Formula, Symmetry, Theory, Vanadium 3d density of states at the Fermi energy per eV per vanadium atom, Iron 3d density of states at the Fermi energy per eV per iron atom, Platinum 5d density of states at the Fermi energy per eV per platinum atom
Fe2Pt3V3, "Immm, no. 71", r2SCAN, 0.92, 0.46, 0.29